DFT results

Task: estimate the DFT (PBEsol) result for PdAu2Cu3Sn6 (R3) (remark: doubtful).
Answer: ΔE_mix vs. R3 AuCuSn₂ and R3 PdCuSn₂ -10.65 meV atom⁻¹